Computed values

* wurtzite AlN co-doped with Zn (16.7% of cation sites) and Si (16.7% of cation sites), (0001) layer under equibiaxial strain of +2%, one Al₃₂Zn₈Si₈N₄₈ special quasi-random cell, domain-wall-free polarity inversion through the h-BN-like layered structure: r2SCAN+rVV10 (remark: not checked against measurements) polarization reversal barrier 381.9 meV per formula unit, E_reversed − E_initial (dopants fixed in place) -0.1 meV per formula unit, spontaneous polarisation along c, taken as half the switched charge 129.5 μC cm⁻²
* gaseous SiMe2(OEt)2, name: diethoxydimethylsilane: binary-encounter-Bethe (BEB) theory on Hartree-Fock orbitals with an ωB97M-V threshold (remark: this method missed its lab check) peak total electron-impact ionisation cross-section 21.8 Å²